## BeSnP2 (I-42d), temperature: 300, grain: 20
Boltzmann equation in PET-MAD, on a structure that the potential relaxed and DFT didn't results
MLIP-BTE fraction of phonon thermal conductivity arising from intermode tunneling at 300 K: 0.32 %
Γ_4ph/Γ_total of heat-carrying modes (300 K, BTE, ML potential): 7.4 %
κ-weighted median phonon MFP (MLIP, BTE, 300 K): 402.9 nm
lattice contribution to the a-axis thermal conductivity at 300 K (MLFF + BTE): 34.04 W/m-K
MLIP-based phonon thermal conductivity in the b direction at 300 K from Boltzmann transport theory: 34.04 W/m-K
lattice thermal conductivity along the c axis at 300 K (BTE, MLIP): 30.96 W/m-K

## strontium lanthanum aluminum oxide SrLa₂Al₂O₇ (I4/mmm), temperature: 300, grain: 20
Boltzmann equation in PET-MAD, on a structure that the potential relaxed and DFT didn't results
MLIP-BTE fraction of phonon thermal conductivity arising from intermode tunneling at 300 K: 7.03 %
Γ_4ph/Γ_total of heat-carrying modes (300 K, BTE, ML potential): 5.0 %
κ-weighted median phonon MFP (MLIP, BTE, 300 K): 18.5 nm
lattice contribution to the a-axis thermal conductivity at 300 K (MLFF + BTE): 10.04 W/m-K
MLIP-based phonon thermal conductivity in the b direction at 300 K from Boltzmann transport theory: 10.04 W/m-K
lattice thermal conductivity along the c axis at 300 K (BTE, MLIP): 6.94 W/m-K

## europium tantalum tungsten sulfide EuTa₂WS₆ (Amm2), temperature: 300
Boltzmann equation in PET-OMat, on a structure that the potential relaxed and DFT didn't results
MLIP-BTE fraction of phonon thermal conductivity arising from intermode tunneling at 300 K: 0.46 %
Γ_4ph/Γ_total of heat-carrying modes (300 K, BTE, ML potential): 9.3 %
κ-weighted median phonon MFP (MLIP, BTE, 300 K): 67.3 nm
lattice contribution to the a-axis thermal conductivity at 300 K (MLFF + BTE): 3.98 W/m-K
MLIP-based phonon thermal conductivity in the b direction at 300 K from Boltzmann transport theory: 22.53 W/m-K
lattice thermal conductivity along the c axis at 300 K (BTE, MLIP): 10.23 W/m-K

## thallium calcium oxide Tl₂Ca₂O₅ (Cmc2₁), temperature: 300
Boltzmann equation in PET-MAD, on a structure that the potential relaxed and DFT didn't results
MLIP-BTE fraction of phonon thermal conductivity arising from intermode tunneling at 300 K: 14.44 %
Γ_4ph/Γ_total of heat-carrying modes (300 K, BTE, ML potential): 6.8 %
κ-weighted median phonon MFP (MLIP, BTE, 300 K): 13.9 nm
lattice contribution to the a-axis thermal conductivity at 300 K (MLFF + BTE): 4.46 W/m-K
MLIP-based phonon thermal conductivity in the b direction at 300 K from Boltzmann transport theory: 2.60 W/m-K
lattice thermal conductivity along the c axis at 300 K (BTE, MLIP): 2.01 W/m-K

## dicopper oxide (Pn-3m), temperature: 300
Boltzmann equation in PET-MAD, on a structure that the potential relaxed and DFT didn't results
MLIP-BTE fraction of phonon thermal conductivity arising from intermode tunneling at 300 K: 5.97 %
Γ_4ph/Γ_total of heat-carrying modes (300 K, BTE, ML potential): 27.6 %
κ-weighted median phonon MFP (MLIP, BTE, 300 K): 6.4 nm
lattice contribution to the a-axis thermal conductivity at 300 K (MLFF + BTE): 4.23 W/m-K
MLIP-based phonon thermal conductivity in the b direction at 300 K from Boltzmann transport theory: 4.23 W/m-K
lattice thermal conductivity along the c axis at 300 K (BTE, MLIP): 4.23 W/m-K
lab value: thermal conductivity 0.0558 W/(cm K) (299.6 K, 99.96% pure, large single crystal), thermal conductivity 5.58 W/(m K) (cuprite, 299 K)

## FNi₂O₄P (P2₁/c), temperature: 300
Boltzmann equation in PET-OMat, on a structure that the potential relaxed and DFT didn't results
MLIP-BTE fraction of phonon thermal conductivity arising from intermode tunneling at 300 K: 57.32 %
Γ_4ph/Γ_total of heat-carrying modes (300 K, BTE, ML potential): 11.4 %
κ-weighted median phonon MFP (MLIP, BTE, 300 K): 3.3 nm
lattice contribution to the a-axis thermal conductivity at 300 K (MLFF + BTE): 1.28 W/m-K
MLIP-based phonon thermal conductivity in the b direction at 300 K from Boltzmann transport theory: 1.10 W/m-K
lattice thermal conductivity along the c axis at 300 K (BTE, MLIP): 1.31 W/m-K

## lithium copper vanadium selenide LiCu₂VSe₄ (P-42m), temperature: 300
Boltzmann equation in PET-MAD, on a structure that the potential relaxed and DFT didn't results
MLIP-BTE fraction of phonon thermal conductivity arising from intermode tunneling at 300 K: 3.43 %
Γ_4ph/Γ_total of heat-carrying modes (300 K, BTE, ML potential): 16.2 %
κ-weighted median phonon MFP (MLIP, BTE, 300 K): 30.7 nm
lattice contribution to the a-axis thermal conductivity at 300 K (MLFF + BTE): 4.04 W/m-K
MLIP-based phonon thermal conductivity in the b direction at 300 K from Boltzmann transport theory: 4.04 W/m-K
lattice thermal conductivity along the c axis at 300 K (BTE, MLIP): 0.95 W/m-K

## Cd₂Ga₄GeP₈Sn (P-42m), temperature: 300
Boltzmann equation in PET-MAD, on a structure that the potential relaxed and DFT didn't results
MLIP-BTE fraction of phonon thermal conductivity arising from intermode tunneling at 300 K: 0.60 %
Γ_4ph/Γ_total of heat-carrying modes (300 K, BTE, ML potential): 17.3 %
κ-weighted median phonon MFP (MLIP, BTE, 300 K): 246.5 nm
lattice contribution to the a-axis thermal conductivity at 300 K (MLFF + BTE): 21.62 W/m-K
MLIP-based phonon thermal conductivity in the b direction at 300 K from Boltzmann transport theory: 21.62 W/m-K
lattice thermal conductivity along the c axis at 300 K (BTE, MLIP): 18.20 W/m-K

## Be₃GeN₅P (Cm), temperature: 300
Boltzmann equation in PET-MAD, on a structure that the potential relaxed and DFT didn't results
MLIP-BTE fraction of phonon thermal conductivity arising from intermode tunneling at 300 K: 0.22 %
Γ_4ph/Γ_total of heat-carrying modes (300 K, BTE, ML potential): 2.5 %
κ-weighted median phonon MFP (MLIP, BTE, 300 K): 88.2 nm
lattice contribution to the a-axis thermal conductivity at 300 K (MLFF + BTE): 37.77 W/m-K
MLIP-based phonon thermal conductivity in the b direction at 300 K from Boltzmann transport theory: 111.33 W/m-K
lattice thermal conductivity along the c axis at 300 K (BTE, MLIP): 41.44 W/m-K

## lithium copper tantalum selenide LiCu₅Ta₂Se₈ (P-42m), temperature: 300
Boltzmann equation in PET-MAD, on a structure that the potential relaxed and DFT didn't results
MLIP-BTE fraction of phonon thermal conductivity arising from intermode tunneling at 300 K: 2.02 %
Γ_4ph/Γ_total of heat-carrying modes (300 K, BTE, ML potential): 17.3 %
κ-weighted median phonon MFP (MLIP, BTE, 300 K): 96.3 nm
lattice contribution to the a-axis thermal conductivity at 300 K (MLFF + BTE): 4.90 W/m-K
MLIP-based phonon thermal conductivity in the b direction at 300 K from Boltzmann transport theory: 4.90 W/m-K
lattice thermal conductivity along the c axis at 300 K (BTE, MLIP): 1.52 W/m-K

## tricalcium divanadate (C2/c), temperature: 300
Boltzmann equation in PET-MAD, on a structure that the potential relaxed and DFT didn't results
MLIP-BTE fraction of phonon thermal conductivity arising from intermode tunneling at 300 K: 34.75 %
Γ_4ph/Γ_total of heat-carrying modes (300 K, BTE, ML potential): 7.3 %
κ-weighted median phonon MFP (MLIP, BTE, 300 K): 4.8 nm
lattice contribution to the a-axis thermal conductivity at 300 K (MLFF + BTE): 1.74 W/m-K
MLIP-based phonon thermal conductivity in the b direction at 300 K from Boltzmann transport theory: 2.25 W/m-K
lattice thermal conductivity along the c axis at 300 K (BTE, MLIP): 2.28 W/m-K
lab value: Ca3V2O8 (R3c): thermal conductivity 0.014 W/(cm K) (single crystal)